Q: What does r²SCAN+rVV10 with HSE06 band edges give for Si_N in C8H8Cu2N8 in No. 14 (4e site (0.32, 0.04, 0.6))?
A: The zero phonon line (electron capture at charge 0) is 2.13 eV, the relaxation energy (electron capture at charge 0) is 1.35 eV, the mean phonon energy (electron capture at charge 0) is 44 meV, the classical barrier to nonradiative capture (electron capture at charge 0) is 0.11 eV, the emission peak if radiative (electron capture at charge 0) is 0.79 eV and the emission width at 300 K (electron capture at charge 0) is 0.69 eV.

Task: estimate the HSE06 result for the (101) face of ordered Hf0.5Zr0.5O2 in No. 109 (top layer 2 O, then 2 O and Hf3Zr, from the bulk band edges).
Answer: ionization energy 8.23 eV

Q: What does r2SCAN give for the (001) surface of CuAu-ordered GaAlAs2 in P-4m2 (ending in half a plane of Ga over As)?
A: The surface energy is 0.95 J/m².

Task: estimate the HSE06 result for SnOF2 in No. 29.
Answer: calculated layer band gap 4.34 eV